Calculated properties

Calculations on Na₂Li₂B₂O₅ (P1) with GGA-PBE yield an electron effective mass of 0.59 m0.
With rev-vdW-DF2, we obtain for WSeTe (P6₃mc) an electron effective mass of 0.46 m0.
With GGA-PBE, we obtain for K₂Al₂ZrO₆ (R3̄m) an electron effective mass of 0.47 m0.
With r2SCAN+rVV10, we obtain for a two-dimensional (2D) nanosheet of MoTe₄Br (P1̄) (1 layer) an electron effective mass of 0.47 m0.